DFT results

| formula | space group | system | functional | remark | result |
|---|---|---|---|---|---|
| monoclinic gallium(III) oxide | - | vanadium atom occupying a Ga lattice site, charge +1, spin 1/2, on the Ga site with 6 O at a mean 2.00 Å, about Cs symmetry, nucleus: Ga with 6 O at 1.93 to 2.08 Å, 3.07 Å from the atom with the most spin, mean of 2 alike | r2SCAN on HSE06 geometries | - | ⁶⁹Ga quadrupole coupling constant 14.7 MHz; ∫(ρ↑ − ρ↓) dV over the atom's Voronoi cell 0.008 electrons |
| CuAu-I ordered In0.5Ga0.5As | P-4m2 | Au atom occupying a Ga lattice site, spin state with total moment 0 μB for defect charge 0 and 1 μB for defect charge -1 | hybrid DFT (HSE06) | the spin is unsure | mass-weighted displacement ΔQ between charge states 0 and -1 2.11 amu^½ Å; peak atomic displacement for the 0/-1 charge-state pair 0.07 Å |
| tetragonal STO | - | Cr atom occupying a Ti lattice site, charge -1, spin 3/2, about C1 symmetry, nucleus: Ti with 6 O at 1.91 to 2.02 Å, 3.88 Å from the atom with the most spin, mean of 3 alike | hybrid DFT (HSE06) | hardly checked against measurements for such a metal; some of the distortion may be the host's own; its structure isn't quite that of the measured centre | isotropic hyperfine parameter a for ⁴⁷Ti 0.86 MHz; dipolar hyperfine constant T for ⁴⁷Ti (A∥ = a_iso + 2T) -0.02 MHz |
| product adduct in the gas-phase ligand-exchange reaction of WOF4 with In(CH3)3 to give WO(CH3)F3 and In(CH3)2F | - | total electron spin 0 | PW6B95-D3(BJ)//ωB97X-D3(BJ) (ωB97X-V for some structures) | not checked against measurements | H(298 K) − ΣH(free reactants, 298 K) -122.7 kJ/mol |
| hydroxylated α-Al2O3(0001) (15.3 bridging OH/nm²) | - | band of the Si-O stretch of O bonded to two Al and Si (one mode per cell) at the reacting site after the step O-H* + SiMe2(NMe2)2 → O-SiMe2(NMe2)* + HNMe2, 1.4 nm² surface cell | r2SCAN+rVV10 | the product may have lower forms | bond length averaged over the stretching bonds 1.643 Å; Cartesian interatomic force constant along the bond 23.2 eV/Å²; portion of the band attributable to the stated motion 70 % |
| amorphous In-Zn oxide (In:Zn = 1:2) | - | Zn atom (bonded to 4 O; 3.36 Å from the defect) at an O vacancy holding one H (charge +1; as H on metal; the missing O was bonded to 1 In and 3 Zn; nearest metals Zn at 1.9 Å, Zn at 1.9 Å, In at 2.4 Å, Zn at 2.8 Å and In at 3.0 Å) | HSE06 on r2SCAN geometries | such values missed their lab check; a learned potential made the glass; includes a lasting rearrangement of the glass | ⁶⁷Zn quadrupole coupling constant (C_Q) 9.6 MHz |
| Si-terminated tetragonal MoSi2(112) with 2.4 (CH3)3CN per nm² preadsorbed plus adsorbed atomic H | - | supercell area of 1.65 nm² | r2SCAN+rVV10//rev-vdW-DF2 | the same calculation in rev-vdW-DF2 missed its lab check on clean surfaces | formation energy E_f with respect to gaseous H2 -0.72 eV |
| As-on-Ga substitution close to the Al2O3/In0.5Ga0.5As(001) interface, In0.5Ga0.5As cation-terminated | - | 6.5 Å into the In0.5Ga0.5As from interface 1, the upper cation-terminated (001) face of In0.5Ga0.5As against Al2O3, at a site bonded to 4 As, Fermi level at the VBM of In0.5Ga0.5As, against grey As and α-Ga | HISS | one site in one model; a hybrid's energy for a metal is a doubtful reference; not checked against measurements | formation energy, charge state +1 1.82 eV; formation energy, charge state 0 2.39 eV |
| rutile tin dioxide | - | Al–Nb defect pair (Al_Sn–Nb_Sn), charge +1, spin 1/2, about Cs symmetry, nucleus: O with 1 Al at 2.03 Å and 2 Sn at 2.22 to 2.25 Å, with the most spin | r2SCAN on HSE06 geometries | in a test radical the isotropic part was over 25% off the all-electron value | ¹⁷O isotropic hyperfine coupling constant -84.0 MHz; anisotropic ¹⁷O hyperfine coupling constant b (A∥ = a + 2b) -103 MHz |
| aqueous cleavage of the Si-N bond of Si(OPO(OH)2)(OH)2-NHSiH3 (a cluster model of nitride in phosphoric acid) by HF with H3O⁺ | - | 3 additional explicit water molecules, 1 M preassociated etchant, associative pathway | PBE0-D3(BJ)/SMD//B3LYP-D4 | this method missed its lab check | Gibbs free energy of the reactant complex relative to the separated reactants at 25 °C -10.7 kJ/mol |
| copper (Cu) | Fm-3m | pair of substitutional vanadium (replacing copper) and interstitial carbon atoms, 108-atom host supercell | DFT (r2SCAN) | not checked against measurements; only an order of magnitude, with no vibrational entropy | log₁₀ K_pair at 100 °C (dilute-limit equilibrium ratio of pair concentration to the product of isolated-solute concentrations, all per host atom) 14.2; log₁₀ K_pair at 400 °C (dilute-limit equilibrium ratio of pair concentration to the product of isolated-solute concentrations, all per host atom) 8.2 |
| NH2-terminated α-cristobalite SiO2(101) (4.9 NH2/nm²) | - | O atom (in C4H10AlO; bonded to C and Al; accepting an H bond from N) of the adsorbed product of the step N-H* + AlMe2(OiPr) → N-AlMe(OiPr)* + CH4, surface coverage 0.61 nm⁻² | r2SCAN on r2SCAN+rVV10 geometries | one of several forms of this termination; the surface is metastable, as it has a lower form; the product may have lower forms | net Bader charge of the oxygen atom in the ground state -1.38 e; atoms-in-molecules (AIM) charge on O with the core vacancy present and its charge counted -0.78 e; adsorbate Bader electron gain in the core-hole state (overstates charge transfer) 0.12 |